Crystal  Symmetry  Case  Method  Remark  net spin moment [Bohr magnetons per atom]
monoclinic CuB₂C₈N₈  C2/m, no. 12  2D form, number of layers: 1  HSEsol  -  0.05
trigonal Li₃CeSb₂  P3̄m1, no. 164  (101̄0) surface plane, 11.8-Å-thick slab  DFT-PBEsol  -  0.16
monoclinic MnCo₂Se₆  C2/m, no. 12  -  MS-B86bl  -  0.30
trigonal MnPt₂Ni₉  P3̄m1, no. 164  -  PBEsol+SOC  -  0.76
MnFe3  I4/mmm  -  BEEF-vdW  doubtful  0.12
tetragonal Hf₃Mn₂Ag  P4/mmm, no. 123  (110) surface plane, 8.8-Å-thick slab  DFT-PBEsol  -  0.29
MnB₄  -  slab cut parallel to the (010) plane, t ≈ 11 Å, outermost B atoms replaced with Ga  DFT-HSE06  doubtful  0.16
NiPd2Tl  P4/mmm  -  DFT-PBEsol  -  0.14
rhombohedral Fe₃Ir  R3̄m, no. 166  (0001) surface plane, 3.4-Å-thick slab  DFT-PBEsol  -  2.18
rhombohedral V₂O₃  -  (112̄0) surface plane, 9.5-Å-thick slab  vdW-DF  -  0.79
Ni8Sb  I4/mmm  (101) surface, 12.9 Å film  GAM  -  0.36
Tl2RuCl2Br4  C2/m  -  DFT-r2SCAN  -  0.22
hexagonal FeB₄  P6₃/mmc, no. 194  (101̄0) surface plane, 4.9-Å-thick slab  DFT-r2SCAN  -  0.49
monoclinic NbCr₂Se₆  C2/m, no. 12  -  OFR2  -  0.58
antiperovskite Cr₃NAs  -  -  DFT-HSE06  -  0.75
orthorhombic Nb₂MnFe₂Al  Cmcm, no. 63  -  DFT-r2SCAN  -  0.72
rhombohedral PdNiF₆  R3̄, no. 148  (112̄0) surface plane, 7.4-Å-thick slab  r²SCAN+rVV10  -  0.25
tetragonal BaEu₃H₄Cl₄  I4mm, no. 107  -  DFT-r2SCAN  -  1.75
monoclinic MnCo₄Ni₈  C2/m, no. 12  -  DFT-PBEsol  -  1.11
tetragonal FeCo₂Al₃  P4/mmm, no. 123  (110) surface plane, 8.0-Å-thick slab  GAM  -  0.49
tetragonal ScMn₂Ga₄  I4/mmm, no. 139  (101) surface plane, 7.9-Å-thick slab  DFT-PBEsol  -  0.66
tetragonal RuCoCu₂  P4/mmm, no. 123  (110) surface plane, 3.5-Å-thick slab  DFT-HSE06  -  0.91
CuS2C2O6F6  P-1  sheet, 2 layers  rVV10  -  0.06
MnPbTeO6  P312  (11-20) surface, 5.1 Å film  PBEsol+SOC  not the ground state  0.33